First-principles data

According to HISS, elpasolite CrNaK₂F₆(110) (d_slab = 11.7 Å) (remark: doubtful: it includes the strain energy of another functional's geometry) has a surface energy per unit area of 0.47 J/m2.
According to HSE06, rhombohedral PbCsAs(010) [#160] (d_slab = 15.3 Å) has a surface energy per unit area of 0.29 J/m2.
At the HSE06 level, the (010) surface of MgSc6Cu5 [Cmmm] (20.8 Å film) (remark: doubtful: it includes the strain energy of another functional's geometry) shows a surface energy per unit area of 1.30 J/m2.
According to r2SCAN+rVV10, orthorhombic SnLa₂O₅(100) [#55] (d_slab = 9.8 Å) has a surface energy per unit area of 1.08 J/m2.